BeNb2BP in Pmm2 by DFT-r2SCAN → E_form -0.7 eV atom⁻¹
Ba2IrAl intermetallic in R3m by DFT-r2SCAN → E_form -0.4 eV atom⁻¹
Sc5Zr3In4N4 (scandium zirconium indium nitride) in P3m1 by DFT-r2SCAN → E_form -1.3 eV atom⁻¹
HgAsS3 in P-1 by r2SCAN+rVV10 → E_form -0.1 eV atom⁻¹